Computed values

formula, case, functional, remark, result
the aqueous oxidation of the Si-Ge bond of SiH2F-GeH3 (a cluster model of SiGe) by HO2⁻, "3 further explicit waters, etchant at 1 mol/L, multistep oxidation", PBE0-D3(BJ)/SMD//B3LYP-D4, this method missed its lab check; the change with temperature is unreliable; ωB97M-V's barriers for Ge and SiGe are far above those from measured etch rates, "log10 of the Eyring rate per bond in s⁻¹ (80 °C, 1 mol/L of etchant) 9.2"
H-terminated Si₀.₅Ge₀.₅(100)-(2×1) (one H per dimer atom), "surface Ge atom (bonded to 2 H and 2 Si; 0.1 Å above the adsorbate-free surface's top heavy atom) beside intact adsorbed NH, 0.82 nm⁻² coverage", HSE06 ΔSCF on r2SCAN+rVV10 geometries, "one random arrangement of the alloy; a 3p hole stands in for the 3d one; at best metastable, as a reacted form is lower; a bond of the surface opens", "core-level Ge 3d5/2 binding energy (from the vacuum level of the adsorbate-free surface, calibrated to one measured line) 34.12 eV; core-level Ge 3d5/2 binding-energy shift (relative to the substrate's own line) 0.44 eV"